* wurtzite beryllium oxide, B(Be)–F(O) center, charge state +1, Cs symmetry: PBEsol at r²SCAN's lattice average B–O bond length over 3 bonds to the defect B 1.501 angstrom, average F–Be bond length over 3 bonds to the defect F 1.665 angstrom